Computed values

| Formula | Case | Method | Remark | Shortest Ta–N bond length [Å] | Largest bond length d(Ta–N) [Å] | Ta–Cl bond length to the adsorbate [Å] |
|---|---|---|---|---|---|---|
| clean cubic TaN(100) in a distorted geometry | surface Ta atom (bonded to 5 N, and to Cl of the adsorbate; 0.6 Å below the adsorbate-free surface's top heavy atom) beside reacted SiCl2 (split into ClSi (on N and Ta) and Cl (on Ta)), 0.65 nm⁻² coverage | r²SCAN+rVV10 | the thin slab distorts; the surface is metastable, as it has a lower form; includes a rearrangement of the slab; other products may be lower | 2.10 | 2.31 | 2.66 |